Simulation summary

* Mo(110), with half a layer of O in threefold hollows (2×1), Mo atom (in C6H6Mo; bonded to 6 C, and to O and 3 Mo of the surface) of reacted Mo(C6H6)2 (split into C6H6Mo (on Mo and O) and C6H6 (with no bond to the surface)), coverage 0.89 per nm²: RPBE ΔSCF on r²SCAN+rVV10 geometries (remark: not checked against measurements; other products may be lower; less sure for a transition metal in a compound) core-level Mo 3d5/2 binding-energy shift (relative to Mo bonded to 12 C in gaseous Mo(C6H6)2, after adding the adsorbate-free surface's work function) 0.02 eV